## ScRhCu4 in F-43m, on the lattice of TiRhCu4
r2SCAN results
intrinsic resistivity at 300 K: 21.0 μΩ·cm

## Nb-V-Al compound Nb$_2$V$_3$Al in R$\bar{3}$m
LDA results
remark: doubtful: it includes the strain energy of another functional's geometry
heat of formation: -0.10 eV/atom

## ZrRhPdAu in Pmmm, -0.8% uniaxial strain along [010]
HSE06 results
remark: without LO-TO splitting
top zone-centre optical mode: 200 1/cm

## La-Ag-Al compound LaAg$_2$Al$_2$ in I4/mmm, uniaxial strain ε = +2% along [110]
MACE-MPA-0 (machine-learned potential) results
strain energy: 1.703 meV/atom
uniaxial tensile stress (negative in compression): 1.245 GPa

## SrCaPt3Cu in R3m
r2SCAN results
cell volume per atom: 18.7 Å^3/atom

## Zn2P2Se5S in P1
HSE06+D3 results
cell volume per atom: 22.7 Å^3/atom

## lead molybdenum selenide (PbMoSe$_4$) in I4$_1$/a
PBEsol results
K$_0$: 38 GPa

## magnesium lead tin telluride (MgPbSn$_2$Te$_4$) in P2/m
r²SCAN0+SOC results
calculated minimum vertical band gap: 0.623 eV